First-principles data

PBE0@PBE run on 4H-SiC (P63mc, #186), 15 GPa finished: calculated lowest direct band-gap energy E_dir = 5.117 eV [observed: SiC (3C, F-43m) at ambient pressure: smallest direct gap 6.0 eV (298 K)]
GGA-PBEsol run on Cd2SiO4 (Pbam) finished: calculated lowest direct band-gap energy E_dir = 1.012 eV
HSE06@PBE run on AlPO4 (P63mc), -1.2% biaxial strain in the (0001) plane finished: calculated lowest direct band-gap energy E_dir = 7.074 eV
DFT-LDA run on Sc2Ge2S5, free-standing 2D crystal finished: calculated lowest direct band-gap energy E_dir = 0.999 eV
GW (G0W0 from PBE) run on LaYO3 (P3m1, #156) finished: calculated lowest direct band-gap energy E_dir = 6.083 eV
GLLB-SC run on ZrSiC2 (R3m, #160), ε_biax = +3.6% in the (0001) plane finished: calculated lowest direct band-gap energy E_dir = 2.341 eV
HSE run on Zn2GeHfO6 (R3, #146), biaxially strained by +1.6% in the (0001) plane, cell otherwise fixed finished: calculated lowest direct band-gap energy E_dir = 4.491 eV
GGA-PBEsol run on K2SnAs2 (Ibam, #72) finished: calculated lowest direct band-gap energy E_dir = 1.074 eV
HSE06@PBE run on WMo2S6, free-standing 2D crystal finished: calculated lowest direct band-gap energy E_dir = 2.265 eV
HSE run on 2H delafossite CuInO2, ε_biax = +3.6% in the (0001) plane finished: calculated lowest direct band-gap energy E_dir = 2.269 eV
GW (G0W0 from PBEsol) run on löllingite-type RuAs2, ε_biax = +3% in the (001) plane finished: calculated lowest direct band-gap energy E_dir = 0.954 eV
GW (G0W0 from LDA) run on wurtzite AlN, +2.4% uniaxial deformation along [11-20] finished: calculated lowest direct band-gap energy E_dir = 5.647 eV [observed: unstrained AlN (wurtzite, P63mc): band gap 6.2 eV (300 K, direct)]
GGA-PBE run on Li2HCl (R-3m) finished: calculated lowest direct band-gap energy E_dir = 4.072 eV
B3LYP run on FeTeSe (Pmn21, #31), under uniaxial strain of +1.5% in the [010] direction, other dimensions fixed finished: calculated lowest direct band-gap energy E_dir = 1.849 eV
HSE06+D3(BJ) run on AgAu3O2 (R-3m, #166) finished: calculated lowest direct band-gap energy E_dir = 2.104 eV
r²SCAN run on HfGe2SiO8 (Imm2), at 4 GPa finished: calculated lowest direct band-gap energy E_dir = 2.961 eV
PBE0@PBE run on HfMoO5 (Pm, #6), +3% uniaxial deformation along [100] finished: calculated lowest direct band-gap energy E_dir = 3.743 eV
HSE run on HgMg2STe2 (P3m1, #156) finished: calculated lowest direct band-gap energy E_dir = 0.983 eV
revPBE+D3 run on GeSi2N4 (Pm, #6), ε_biax = +3% in the (001) plane finished: calculated lowest direct band-gap energy E_dir = 3.262 eV
GGA-PBEsol run on In2GaSe3, free-standing 2D crystal, -0.5% uniaxial strain along the shortest lattice vector finished: calculated lowest direct band-gap energy E_dir = 1.791 eV
GW (G0W0 from PBE) run on CsSnClI2 (Pmmm, #47) finished: calculated lowest direct band-gap energy E_dir = 2.740 eV
GW (G0W0 from PBE) run on Cd2ZnSeTe2 (P3m1, #156) finished: calculated lowest direct band-gap energy E_dir = 1.018 eV
DFT-LDA run on MgZn5O6 (Cm, #8) finished: calculated lowest direct band-gap energy E_dir = 1.052 eV
HSE06@PBE run on matlockite-type SrFCl, ε_biax = +2.4% in the (001) plane finished: calculated lowest direct band-gap energy E_dir = 7.424 eV